Simulation summary

Task: estimate the PBE+D3(BJ) result for a sheet of LiO4I (space group I4_1/a) (5-layer-thick film).
Answer: energy of cleavage 0.34 J m⁻²

Task: estimate the DFT (r2SCAN) result for Cu2Ag (11-20) (space group P-3m1) (5.4-Å-thick slab).
Answer: WF 4.26 eV